{"formula": "non-crystalline Zr₂Al₂O₇", "case": "one H2 molecule", "xc": "r²SCAN on r²SCAN+rVV10 geometries", "remark": "not checked against measurements; a learned potential made the glass; for the intact gas, which may also react with the glass; in some cells one of the path's saddles is unconfirmed, so the barrier may be too low, or a lower path may be missing, or the gas reacts beyond the saddle, or the gas only turns or shifts at the saddle", "activation energy for permeation, from the gas phase to the top of the easiest path through the glass (median of 5 cells) [eV]": 2.35, "median percolation barrier for diffusion through 5 glass cells, each measured from its deepest site [eV]": 2.02}
{"formula": "amorphous GeS2", "case": "one HCl molecule", "xc": "r²SCAN+rVV10", "remark": "not checked against measurements; a learned potential made the glass; for the intact gas, which may also react with the glass; may be too low, as a cell with no path isn't counted; in some cells the top is approximate, as no saddle converged", "activation energy for permeation, from the gas phase to the top of the easiest path through the glass (median of 4 cells) [eV]": 0.36, "median ZPE-corrected permeation barrier over 4 cells, from the free gas to the highest point of the easiest path through the amorphous network [eV]": 0.41, "median percolation barrier for diffusion through 4 glass cells, each measured from its deepest site [eV]": 0.77, "ZPVE-corrected diffusion energy barrier (top of the easiest percolation path through the glass, lowest-energy site taken as zero, median over 4 cells) [eV]": 0.78}
{"formula": "non-crystalline MgSiO₃", "case": "one N2 molecule, at one cell's bottleneck, in a ring of 3 Mg, 3 Si and 6 O atoms, centred 1.86 Å from the nearest atom of the undisturbed glass, closest contact N to O 2.41 Å", "xc": "r²SCAN on r²SCAN+rVV10 geometries", "remark": "not checked against measurements; a learned potential made the glass; bonds of the glass change; one of the path's saddles is unconfirmed, so the barrier may be too low; a lower path may be missing", "energy barrier for permeation from the gas phase to the highest saddle point on the most favourable path through the glass [eV]": 3.84, "E_a for diffusion (highest transition state on the easiest route through the glass vs. the most stable site) [eV]": 3.27}
{"formula": "amorphous SiOₓ with x = 1.5 (modelled as Si44O66)", "case": "one triplet O2 molecule", "xc": "PBE0-D3(BJ) on r²SCAN+rVV10 geometries", "remark": "not checked against measurements; the glass is a bond-switching model; the search can miss sites where the gas takes an electron or reacts", "activation energy for permeation, from the gas phase to the top of the easiest path through the glass (median of 5 cells) [eV]": 0.79, "median percolation barrier for diffusion through 5 glass cells, each measured from its deepest site [eV]": 0.99}
{"formula": "amorphous SiO₂ (OH/Si = 1/6, modeled as Si₃₆O₇₅H₆)", "case": "one NH3 molecule, at one cell's bottleneck, in a ring of 11 Si and 11 O atoms, centred 2.21 Å from the nearest atom of the undisturbed glass, closest contact H to O 2.02 Å", "xc": "r²SCAN+rVV10", "remark": "not checked against measurements; the glass is a bond-switching model; a lower path may be missing", "energy barrier for permeation from the gas phase to the highest saddle point on the most favourable path through the glass [eV]": 0.33, "E_a for diffusion (highest transition state on the easiest route through the glass vs. the most stable site) [eV]": 1.25, "ΔE_ZPE for the barrier to permeation [eV]": 0.12}
{"formula": "SiO₂ glass of ordinary density modelled by the bond-switching method", "case": "one NO molecule", "xc": "rev-vdW-DF2 on r²SCAN+rVV10 geometries", "remark": "not checked against measurements; the glass is a bond-switching model; the search can miss sites where the gas takes an electron or reacts; in some cells one of the path's saddles is unconfirmed, so the barrier may be too low", "activation energy for permeation, from the gas phase to the top of the easiest path through the glass (median of 5 cells) [eV]": 0.53, "median percolation barrier for diffusion through 5 glass cells, each measured from its deepest site [eV]": 0.79}
{"formula": "non-crystalline Al₃O₃N", "case": "one Ne atom, at one cell's bottleneck, in a ring of 5 Al, 1 N and 4 O atoms, centred 1.8 Å from the nearest atom of the undisturbed glass, closest contact Ne to O 2.22 Å", "xc": "r²SCAN+rVV10", "remark": "not checked against measurements; a learned potential made the glass; bonds of the glass change", "energy barrier for permeation from the gas phase to the highest saddle point on the most favourable path through the glass [eV]": 2.15, "E_a for diffusion (highest transition state on the easiest route through the glass vs. the most stable site) [eV]": 1.33, "ΔE_ZPE for the barrier to permeation [eV]": 0.04}
{"formula": "amorphous TiSi2O6", "case": "one CO2 molecule, at one cell's bottleneck, in a ring of 3 Ti, 5 Si and 8 O atoms, centred 2.22 Å from the nearest atom of the undisturbed glass, closest contact O to O 2.50 Å", "xc": "rev-vdW-DF2 on r²SCAN+rVV10 geometries", "remark": "not checked against measurements; a learned potential made the glass; bonds of the glass change; for the intact gas, which may also react with the glass; counted from a lower form of the glass", "energy barrier for permeation from the gas phase to the highest saddle point on the most favourable path through the glass [eV]": 1.35, "E_a for diffusion (highest transition state on the easiest route through the glass vs. the most stable site) [eV]": 1.52}
{"formula": "non-crystalline CaMgSi₂O₆", "case": "one H2O molecule, at one cell's bottleneck, centred 1.93 Å from the nearest atom of the undisturbed glass, closest contact H to O 1.53 Å", "xc": "r²SCAN on r²SCAN+rVV10 geometries", "remark": "not checked against measurements; a learned potential made the glass; bonds of the glass change; for the intact gas, which may also react with the glass; a lower path may be missing", "energy barrier for permeation from the gas phase to the highest saddle point on the most favourable path through the glass [eV]": 0.45, "E_a for diffusion (highest transition state on the easiest route through the glass vs. the most stable site) [eV]": 1.55}
{"formula": "non-crystalline GeSe₂", "case": "one H2O molecule, at one cell's bottleneck, centred 2.38 Å from the nearest atom of the undisturbed glass, closest contact H to Se 2.55 Å", "xc": "r²SCAN+rVV10", "remark": "not checked against measurements; a learned potential made the glass", "energy barrier for permeation from the gas phase to the highest saddle point on the most favourable path through the glass [eV]": 0.04, "E_a for diffusion (highest transition state on the easiest route through the glass vs. the most stable site) [eV]": 0.60, "ΔE_ZPE for the barrier to permeation [eV]": 0.05}
{"formula": "amorphous hydrogenated silicon with 10 at.% hydrogen content (simulated as H₁₂Si₁₀₈)", "case": "one H2 molecule, at one cell's bottleneck, in a ring of 13 Si atoms, centred 1.4 Å from the nearest atom of the undisturbed glass, closest contact H to H 1.62 Å", "xc": "rev-vdW-DF2 on r²SCAN+rVV10 geometries", "remark": "not checked against measurements; a learned potential made the glass; for the intact gas, which may also react with the glass", "energy barrier for permeation from the gas phase to the highest saddle point on the most favourable path through the glass [eV]": 0.84, "E_a for diffusion (highest transition state on the easiest route through the glass vs. the most stable site) [eV]": 0.85}
{"formula": "non-crystalline SnO₂", "case": "one Ar atom", "xc": "rev-vdW-DF2 on r²SCAN+rVV10 geometries", "remark": "not checked against measurements; a learned potential made the glass; in some cells a lower path may be missing, or what the saddle joins is unconfirmed, or the top is approximate, as no saddle converged", "activation energy for permeation, from the gas phase to the top of the easiest path through the glass (median of 5 cells) [eV]": 4.70, "median percolation barrier for diffusion through 5 glass cells, each measured from its deepest site [eV]": 2.92}
{"formula": "non-crystalline MgAl₂O₄", "case": "one He atom, at one cell's bottleneck, in a ring of 3 Al, 1 Mg and 4 O atoms, centred 1.68 Å from the nearest atom of the undisturbed glass, closest contact He to Al 1.93 Å", "xc": "r²SCAN+rVV10", "remark": "not checked against measurements; a learned potential made the glass", "energy barrier for permeation from the gas phase to the highest saddle point on the most favourable path through the glass [eV]": 1.55, "E_a for diffusion (highest transition state on the easiest route through the glass vs. the most stable site) [eV]": 1.29, "ΔE_ZPE for the barrier to permeation [eV]": 0.09}
{"formula": "non-crystalline Hf₂Si₂O₅N₂", "case": "one H2O molecule, at one cell's bottleneck, centred 1.18 Å from the nearest atom of the undisturbed glass, closest contact H to O 1.79 Å", "xc": "r²SCAN+rVV10", "remark": "not checked against measurements; a learned potential made the glass; bonds of the glass change; for the intact gas, which may also react with the glass; the gas reacts beyond the saddle", "energy barrier for permeation from the gas phase to the highest saddle point on the most favourable path through the glass [eV]": 2.13, "E_a for diffusion (highest transition state on the easiest route through the glass vs. the most stable site) [eV]": 3.03, "ΔE_ZPE for the barrier to permeation [eV]": 0.13}